First-principles data

Q: What does MEAM (force field) give for a δ-Al3Ni2(0001) slab (19.7 Å film)?
A: The surface energy is 1.17 J/m^2.

Q: What does SevenNet-0 (machine-learned potential) give for a ZnMg2O3(001) slab (Immm, No. 71) (13.6 Å film)?
A: The surface energy is 1.98 J/m^2.

Q: What does GGA-PBEsol give for a MoW(010) slab (Imma, No. 74) (8.9 Å film)?
A: The surface energy is 3.36 J/m^2.

Task: estimate the r²SCAN result for the (11-20) surface of Ge4Si3C (P3m1) (9.4 Å film).
Answer: surface energy 0.69 J/m^2

Task: estimate the GGA-PBE result for a TaLi2SbO6(11-20) slab (R-3, No. 148) (10.4 Å film).
Answer: surface energy 1.20 J/m^2

Q: What does GGA-PBEsol give for an AlGaP2(11-20) slab (P3m1, No. 156) (7.7 Å film)?
A: The surface energy is 0.83 J/m^2.

Task: estimate the GGA-PBE result for a Ga3As2Sb(100) slab (Imm2, No. 44) (4.1 Å film) (remark: doubtful: it includes the strain energy of another functional's geometry).
Answer: surface energy 0.41 J/m^2

Task: estimate the GGA-PBEsol result for the (100) surface of KLaC2O6 (Pmn21) (10.2 Å film).
Answer: surface energy 0.72 J/m^2